{"compound": "germanium dangling bond with two Si back-bonds and one Ge back-bond near the SiO2/Si0.75Ge0.25(001) interface, Si0.75Ge0.25 relaxed", "system": "1.4 Å into the Si0.75Ge0.25 from interface 1, total charge 0, reaction: Ge• + H2 → Ge-H + H", "method": "HISS", "remark": "one path at one site in one model; the released atom ends up bonded, not free; an end point may not be fully relaxed; the same calculation in HSE06 missed its lab check", "backward barrier [eV]": 0.92}
{"compound": "CHCCCHCHC* dissociation into CCHCHC* and CHC* on Rh(211)", "method": "harmonic transition-state theory on RPBE//rev-vdW-DF2", "base-10 logarithm of the forward reaction rate constant in s⁻¹ at 200 °C": -0.2, "base-10 logarithm of the forward reaction rate constant in s⁻¹ at 300 °C": 2.2, "base-10 logarithm of the forward reaction rate constant in s⁻¹ at 400 °C": 3.9, "300 °C reverse rate constant per site at unit coverages, log10(k/s⁻¹)": -2.2}
{"compound": "cubic nickel monoaluminide", "space_group": "Pm-3m, no. 221", "system": "Cl at a vacancy trap on the Ni sublattice, Cl adjacent to 8 Al and 6 Ni", "method": "r2SCAN", "shortest Cl-Al interatomic distance [Å]": 2.58, "shortest Cl-Ni interatomic distance [Å]": 2.97, "distance from Cl to the nearest ideal Ni lattice site (vacant) [Å]": 0.00}
{"compound": "amorphous In-Ga-Zn-O (In:Ga:Zn = 1:1:2)", "system": "In atom (neighbours O at 2.12, 2.14, 2.22, 2.28 and 2.32 Å; nearest metal Zn at 2.93 Å; 2.12 Å from the defect) with the most spin in its sphere at an O vacancy (charge +1; the missing O was bonded to 2 In and 2 Zn; nearest metals Zn at 2.0 Å, In at 2.1 Å, In at 2.3 Å, Zn at 2.5 Å and In at 3.2 Å)", "method": "HSE06 on r2SCAN geometries", "remark": "a learned potential made the glass; this form is never the stable one in HSE06", "site-projected s spin magnetisation (PAW sphere) [electrons]": 0.067, "atomic p spin population (PAW sphere) [electrons]": 0.038, "spin-up minus spin-down d occupation in the atom's PAW sphere [electrons]": 0.006}
{"compound": "AlMe2(OiPr) adsorbed on Si(100)-(2×1), with one H on each dimer atom", "system": "coverage 0.85 × 10¹⁴ cm⁻², molecular state", "method": "RPBE-D3//r2SCAN+rVV10", "remark": "not checked against measurements; counts from the monomer, though the vapour can be largely dimers; at best metastable, as a reacted form is lower in r2SCAN+rVV10", "electronic adsorption energy ΔE_ads, exothermic negative [eV]": -0.49}
{"compound": "pair of neutral Mg and Sc atoms in vacuum", "system": "lowest-energy electronic solution found", "method": "scalar-relativistic r2SCAN", "energy of the second-lowest electron configuration found relative to the lowest at r = 0.15 Å [eV]": 0.69, "energy of the second-lowest electron configuration found relative to the lowest at r = 0.2 Å [eV]": 0.51, "energy of the second-lowest electron configuration found relative to the lowest at r = 0.25 Å [eV]": 0.26, "energy of the second-lowest electron configuration found relative to the lowest at r = 0.3 Å [eV]": 0.06, "energy of the second-lowest electron configuration found relative to the lowest at r = 0.35 Å [eV]": 0.36, "energy of the second-lowest electron configuration found relative to the lowest at r = 0.45 Å [eV]": 0.64}
{"compound": "α-germanium monoselenide", "space_group": "Pnma, no. 62", "system": "Co interstitial", "method": "r2SCAN+rVV10", "remark": "this charge state isn't settled", "minimum Co–Ge interatomic distance in charge state +2 [Å]": 2.27, "minimum Co–Ge interatomic distance in charge state +1 [Å]": 2.29, "minimum Co–Ge interatomic distance in charge state 0 [Å]": 2.31, "minimum Co–Ge interatomic distance in charge state -1 [Å]": 2.26}
{"compound": "gas-phase dissociative electron attachment e⁻ + RuCpH(CO)2 → RuCp(CO)2⁻ + H", "method": "r2SCAN-D4//ωB97X-D3(BJ)", "remark": "not checked against measurements", "thermochemical reaction threshold ΔE(0 K) [eV]": 1.26}
{"compound": "As_2O≡Ga• near Al2O3 on cation-terminated In0.5Ga0.5As(001)", "system": "0.5 Å into the In0.5Ga0.5As from interface 1, the upper cation-terminated (001) face of In0.5Ga0.5As against Al2O3, total charge +1, reaction: Ga-H → bare Ga + H in a nearby bond", "method": "HISS + transition-state theory with a kT/h prefactor", "remark": "one path at one site in one model; the bonds that change differ from those named; a higher saddle may be missing; not checked against measurements", "log10(k_rev/s⁻¹) with zero-point energy correction at 125 °C": 0.1, "log10(k_rev/s⁻¹) with zero-point energy correction at 400 °C": 5.5}
{"compound": "gas-phase reaction Nb(NtBu)(NEt2)3 → Nb(NtBu)(NHEt)(NEt2)2 + C2H4", "method": "ωB97M(2)//PBE0-D3(BJ)", "remark": "not checked against measurements", "Δ‡H at 298 K (one step) [kJ/mol]": 268.5}
{"compound": "amorphous MoO3 with 4.1 OH per nm² (a model of molybdenum's native oxide), carrying the product of O-H* + MoO2Cl2 → O-MoO2Cl* + HCl", "system": "reaction MoO2Cl* + H2 → MoHO2* + HCl, 1.46 nm² cell, gas at 10 Pa", "method": "transition-state theory on HSE06-D3(BJ)//r2SCAN+rVV10", "remark": "not checked against measurements; an approximate top, which may be no true saddle; one patch of a glass that a learned potential made; the precursor's own reaction is doubtful; with estimated vibrations", "Arrhenius activation energy for reaction from the adsorbed state (250 °C) [eV]": 1.20, "log10 of the surface reaction rate constant relative to the adsorbed state, k in s⁻¹, T = 250 °C": -2.2, "log10 of the backward rate constant (s⁻¹) at 250 °C": 9.2, "log10 of the reaction probability at 250 °C": -14.3}
{"compound": "dissociative electron capture by Bi(SH) to form Bi + SH⁻ in the gas phase", "method": "B2GP-PLYP-D3(BJ)//ωB97X-D3(BJ)", "remark": "not checked against measurements", "thermochemical reaction threshold ΔE(0 K) [eV]": 0.09}
{"compound": "H_i in amorphous Ga2O3", "system": "-1 charge state, H–Ga bond length 1.53 Å, shortest H···O distance 2.62 Å", "method": "r2SCAN", "remark": "a learned potential made the glass; this method's wavenumbers just missed their lab check", "wavenumber of the stiffest harmonic H mode [cm-1]": 2003, "Bader charge of H [e]": -0.37}
{"compound": "model SiOCH: methylated a-SiO2, 2.8 Si-CH3 nm⁻², 1.4 OH nm⁻²", "system": "reaction Ru(tmm)(CO)3 → Ru(tmm)(CO)2* + CO (Ru(tmm)(CO)3 = tricarbonyl(trimethylenemethane)ruthenium), 1.45 nm² of surface per supercell", "method": "ωB97M-V//r2SCAN+rVV10", "remark": "not checked against measurements; one patch of a glass that a learned potential made; the slab may have a lower form", "E(adsorbed products) − E(separated reactants) [eV]": 0.49, "net reaction energy with reactants and products at infinite separation [eV]": 0.84, "desorption energy of the gaseous by-product [eV]": 0.35}
{"compound": "amorphous InGaZnO4 generated with a cooling rate of 3 K/ps", "system": "In atom (bonded to 5 O; to 4 O without the defect; 3.37 Å from the defect) at an O vacancy (charge +2; the missing O was bonded to 2 In and 1 Zn; nearest metals In at 2.2 Å, Zn at 2.5 Å, Ga at 2.9 Å, In at 3.4 Å and Zn at 3.5 Å)", "method": "r2SCAN", "remark": "such values missed their lab check, which had only other elements; a learned potential made the glass; the sign means little, as η is near 1", "¹¹⁵In quadrupolar coupling constant C_Q [MHz]": -304, "electric-field-gradient (EFG) asymmetry η": 0.98}
{"compound": "gas-phase dissociation MoO2Cl2(NHMe2) → MoO2Cl(NHMe2) + Cl", "method": "r2SCAN-D4//ωB97X-D3(BJ)", "remark": "not checked against measurements", "bond cleavage energy at 0 K [eV]": 3.60}